Crystal	Symmetry	Case	Method	Energy of substitution [eV]
Ca₂AuZn₂As₃	P6₃/mmc, hexagonal	P_As center (3-fold site), site fraction 1/18	DFT-r2SCAN	-0.2